1. Mg/Ti co-substituted wurtzite AlN with cation-site fractions of 8.33% Mg and 8.33% Ti, (0001) film, +2% epitaxial strain, one Al₄₀Mg₄Ti₄N₄₈ SQS supercell, single-domain state: LDA (remark: not checked against measurements) e33 2.62 C/m², e31 -0.58 C/m², e15 -0.18 C/m², piezoelectric modulus e31,f of a laterally clamped film -1.93 C/m²